r²SCAN with HSE06 band edges gives Ta on Al's site in ScAl7N8 [Cm] (an ordered alloy, on the 2a site with 4 N neighbours at a mean 1.91 Å) a highest stable charge of 2 e.
r²SCAN with HSE06 band edges gives iridium incorporated on the titanium sublattice (Ir_Ti) in anatase (titanium dioxide) (remark: the carriers may be the host's own; a charge may not be stable) a highest stable charge of 5 e.
r²SCAN with HSE06 band edges gives Sn on C's site in B4C [Cm] (on the 2a site with 6 B neighbours at a mean 1.74 Å) (remark: a charge may not be stable; a further charge may be stable) a highest stable charge of 0.00 e and a lowest stable charge of -2 e.
DD-RSH-CAM predicts that nitrogen at an interstitial site (N_i) in ordered Hf0.5Zr0.5O2 [P21] (an ordered alloy) (remark: a lower state may be missing; a further charge may be stable; this method missed its lab check) has a highest stable charge of 3 e and a lowest stable charge of -3 e.
r²SCAN+rVV10 with HSE06 band edges gives cobalt at an interstitial site (Co_i) in ordered In0.75Al0.25As [P-43m] (an ordered alloy) (remark: a lower state may be missing; a charge may not be stable; a further charge may be stable) a highest stable charge of 2 e.
dielectric-dependent range-separated hybrid r²SCAN gives Sn adatom defect on a suspended 1T-SnS2 monolayer a highest stable charge of 2 e and a lowest stable charge of 0.00 e.
r²SCAN with HSE06 band edges predicts that ruthenium at an interstitial site (Ru_i) in cubic yttrium oxide (remark: a lower state may be missing; a charge may not be stable; the carriers may be the host's own; a further charge may be stable) has a highest stable charge of 5 e.
HSE gives interstitial F in zinc-blende GaSb [F-43m] (remark: a lower state may be missing; this method missed its lab check) a highest stable charge of 1 e and a lowest stable charge of -1 e.
DD-RSH-CAM gives arsenic incorporated on the tellurium sublattice (As_Te) in tellurobismuthite (bismuth telluride) (on the 6c site with 3 Bi + 2 Te neighbours at a mean 3.36 Å) (remark: this method missed its lab check) a highest stable charge of 0.00 e and a lowest stable charge of -1 e.
DD-RSH-CAM predicts that interstitial W in zinc-blende GeSi [F-43m] (remark: a lower state may be missing; this method missed its lab check) has a highest stable charge of 1 e and a lowest stable charge of 0.00 e.
r²SCAN with HSE06 band edges predicts that boron at an interstitial site (B_i) in calcium fluoride (CaF2) [Fm-3m] (remark: a lower state may be missing; a further charge may be stable) has a highest stable charge of 3 e and a lowest stable charge of -3 e.
DD-RSH-CAM predicts that iridium incorporated on the aluminum sublattice (Ir_Al) in CuAu-I Ga0.5Al0.5As (an ordered alloy) has a highest stable charge of 2 e.
HSE gives argon at an interstitial site (Ar_i) in 2H-aluminum nitride (remark: the carriers may be the host's own; a lower state may be missing; this method missed its lab check) a highest stable charge of 2 e and a lowest stable charge of 0.00 e.
r²SCAN with HSE06 band edges predicts that aluminum at an interstitial site (Al_i) in rhombohedral barium titanate (remark: a lower state may be missing; a further charge may be stable) has a highest stable charge of 3 e and a lowest stable charge of 1 e.
r²SCAN with HSE06 band edges gives nitrogen incorporated on the oxygen sublattice (N_O) in beta-gallium oxide (on the 4i site with 3 Ga neighbours at a mean 1.87 Å) (remark: this method missed its lab check) a highest stable charge of 1 e and a lowest stable charge of -1 e.
DD-RSH-CAM predicts that titanium incorporated on the tungsten sublattice (Ti_W) in 2H-tungsten disulfide (remark: this method missed its lab check) has a highest stable charge of 0.00 e and a lowest stable charge of -2 e.
DD-RSH-CAM predicts that ruthenium incorporated on the strontium sublattice (Ru_Sr) in tausonite (strontium titanate) (remark: a further charge may be stable) has a highest stable charge of 4 e.
r²SCAN with HSE06 band edges gives carbon incorporated on the arsenic sublattice (C_As) in cubic aluminum arsenide (remark: this method missed its lab check) a highest stable charge of 0.00 e and a lowest stable charge of -1 e.
DD-RSH-CAM predicts that magnesium at an interstitial site (Mg_i) in indium antimonide-I (remark: a lower state may be missing; this method missed its lab check) has a highest stable charge of 2 e and a lowest stable charge of 0.00 e.
DD-RSH-CAM predicts that ruthenium at an interstitial site (Ru_i) in ferroelectric lithium niobate [R3c] (remark: a lower state may be missing; a further charge may be stable; the carriers may be the host's own; a charge may not be stable; this method missed its lab check) has a highest stable charge of 6 e.
r²SCAN with HSE06 band edges predicts that gadolinium incorporated on the lanthanum sublattice (Gd_La) in A-type lanthanum oxide (remark: the carriers may be the host's own; a charge may not be stable; a further charge may be stable) has a highest stable charge of 2 e.
r²SCAN with HSE06 band edges gives niobium incorporated on the zirconium sublattice (Nb_Zr) in monoclinic zirconia (remark: this method missed its lab check) a highest stable charge of 1 e and a lowest stable charge of -1 e.
DD-RSH-CAM predicts that indium incorporated on the silicon sublattice (In_Si) in β-silicon nitride (remark: a lower state may be missing; a further charge may be stable; this method missed its lab check) has a highest stable charge of 0.00 e.
HSE gives gallium incorporated on the zirconium sublattice (Ga_Zr) in zircon (ZrSiO4) (remark: a further charge may be stable; not checked against measurements) a highest stable charge of 1 e.